ordered Sn0.5Ge0.25Si0.25 (space group P21/m, monoclinic) | PET-OMAD-S (machine-learned potential) | volume: 28 Å³/atom
WGeAs (space group C2/m, monoclinic), neutral N interstitial defect (N_i), 36-atom cell, from the pure elements | HSE (remark: doubtful: it includes the strain energy of another functional's geometry) | ΔEf: 1.8 eV
Ge5As (space group C2/m, monoclinic) | PET-OMat-S (machine-learned potential) | volume: 20 Å³/atom
(1 1 0) Y5RuAg4 surface (space group P4/mmm, tetragonal), 9.9 Å film | GGA-PBEsol | E_surf: 1.2 J m-2
(1 0 0) MnNi3 surface (space group I4/mmm, tetragonal), 3.5 Å film | PBEsol+SOC (remark: not the ground state) | E_surf: 2.4 J m-2
SrMgGa4, (10-10) film, about 12 Å thick (on the ordered crystal's own axes), with In for the outermost Ga | GGA-PBEsol | work function Φ: 4.1 eV
TaPt3Se8 (space group P-3m1, trigonal), neutral Se vacancy defect (v_Se) (site 4 of 4), 36-atom cell | r2SCAN+D3(BJ) | mean outward displacement of first-shell atoms from the defect site: -0.029 angstrom | largest displacement of a host atom: 0.378 angstrom
(1 1 0) FeNi5 surface (space group P4/mmm, tetragonal), 3.5 Å film | DFT-LDA | DOS near EF (about ±0.2 eV): 1.456 states/eV per atom | spin polarization P close to the Fermi level: -74.16 % | highest spin magnetic moment among all atomic sites: 3.016 Bohr magnetons
WRh3 (space group Pmmn, orthorhombic) | r²SCAN | E_f: -0.3 eV/atom
CoCu2Al4 (space group R-3m) | DFT-LDA | total magnetic moment per atom: 0.0 μ_B/atom
CdRhF6 (space group R-3), neutral F vacancy, 32-atom cell | r2SCAN+D3(BJ) | computed energy gap between occupied and unoccupied states: 0.000 eV
MgSnSi2O6 (space group C2/c, monoclinic) | HSE | computed bandgap: 4.2 eV
Hf3Zr6N (space group Cmc21, orthorhombic), N-site C (C_N), 1 in 4 | GGA-PBEsol | DOS near EF (about ±0.4 eV): 0.836 states/eV per atom
baddeleyite-type titanium dioxide, Ti-site Y (Y_Ti), 1 in 8 | GGA-PBEsol | substitution energy E_sub: 1.7 eV
Lu2GeSiO7 (space group Cm, monoclinic), Si-site Ga (Ga_Si), 1 in 4 | PBEsol+D3 | computed widest gap in the density of states around EF: 3.817 eV | computed energy gap between occupied and unoccupied states: 0.181 eV
BeCN2 (space group I-4m2), (100) surface, 5.9 Å film | WC | VBM depth below vacuum: 6.1 eV
(11-20) BaVF6 surface (space group R-3m, rhombohedral), 11.1 Å film | r²SCAN | highest spin magnetic moment among all atomic sites: 0.832 Bohr magnetons
PdF4, Pt substituting for Pd in a sheet, 1 in 4 | r²SCAN | work function Φ: 9.4 eV
La6RhP2S3 (space group C2/m, monoclinic) | GGA-PBEsol | DOS near EF (about ±0.4 eV): 0.460 states/eV per atom
(10-10) Mg3Y3Cu2Ga surface (space group P-62m, hexagonal), 12.9 Å film | r2SCAN+D3(BJ)-ATM | E_surf: 1.4 J m-2
PdCuZn2 (space group P4/mmm, tetragonal), neutral Cu antisite on the Zn site (Cu_Zn), 32-atom cell | r²SCAN | mean outward displacement of first-shell atoms from the defect site: -0.017 angstrom | largest displacement of a host atom: 0.051 angstrom
In2GaAl3P6 (space group Pm, monoclinic) | HSE | computed widest gap in the density of states around EF: 2.201 eV | computed energy gap between occupied and unoccupied states: 2.201 eV
(10-10) Ti3W3Al2 surface (space group R32, rhombohedral), 8.2 Å film | GGA-PBEsol | DOS near EF (about ±0.2 eV): 0.985 states/eV per atom
(0 1 0) MgPd3P surface (space group P21/m, monoclinic), 7.8 Å film | HSE | DOS near EF (about ±0.2 eV): 0.356 states/eV per atom
Ti2NiAl3 (space group P63/mmc, hexagonal) | EAM (force field) (remark: doubtful: it relaxed to a cell whose proportions differ from the given one's by over 8%) | volume: 16 Å³/atom
V2Cu5Ni (space group P-4m2, tetragonal) | GGA-PBEsol (remark: doubtful: the cell and its end members may not have kept one structure) | alloy formation enthalpy from the I4/mmm parent compounds VNi3 and VCu3: 17.46 meV/atom
Na2PdH4 (space group I4/mmm, tetragonal), Pd-site Ag (Ag_Pd), 1 in 4 | GGA-PBEsol | computed widest gap in the density of states around EF: 1.670 eV | computed energy gap between occupied and unoccupied states: 0.000 eV
MnFe2PtNi12 (space group I4/mmm, tetragonal), neutral Pt antisite on the Fe site (Pt_Fe), 32-atom cell | r²SCAN | mean outward displacement of first-shell atoms from the defect site: 0.045 angstrom | largest displacement of a host atom: 0.052 angstrom
CaPdPtGe2 (space group I-4m2) | GGA-PBEsol | volume: 19 Å³/atom
MoVS2Se2 (space group Pm, monoclinic), neutral Se vacancy defect (Va_Se) (site 1 of 4), 24-atom cell, from the pure elements | HSE06+D3(BJ) (remark: doubtful: it includes the strain energy of another functional's geometry) | ΔEf: 2.6 eV
Pd3Ge4 (space group R-3m, rhombohedral), Pd-site Zn (Zn_Pd) (next to 7 Ge and 1 Pd), 1 in 12 | r²SCAN | DOS near EF (about ±0.4 eV): 0.370 states/eV per atom
CsCOF3 (cesium trifluoromethoxide) (space group P21/c, monoclinic), neutral F vacancy defect (v_F) (2-fold site), 24-atom cell | HSE | computed widest gap in the density of states around EF: 3.370 eV | computed energy gap between occupied and unoccupied states: 3.370 eV | M_tot per cell: 1 Bohr magnetons | highest spin magnetic moment among all atomic sites: 0.218 Bohr magnetons